Within RPBE ΔSCF on r2SCAN+rVV10 geometries, an O atom (bonded to H and C, and to Pt of the surface) of intact adsorbed EtOH on bare Pt(111) (coverage 0.94 per nm²) (remark: not checked against measurements) is found to have a core-level O 1s binding-energy shift (relative to O bonded to H and C in gaseous EtOH, after adding the adsorbate-free surface's work function) of -0.94 eV.
Within HSE06 ΔSCF, an O atom (bonded to 1 H at 0.97 Å, 2 Zn at 2.00 to 2.10 Å and 1 In at 2.24 Å; bonded to the added H; 2.6 Å into the amorphous InGaZnO4 from the interface) at an O vacancy with added H and F (charge +2; 0.9 Å into the amorphous InGaZnO4 from the interface) in a stack of a-SiO2 on a-InGaZnO4 (model 2) (remark: atoms' shifts narrowly missed their lab check; one small model of the interface) is found to have a defect-induced shift in the O 1s binding energy of the same atom of 3.16 eV.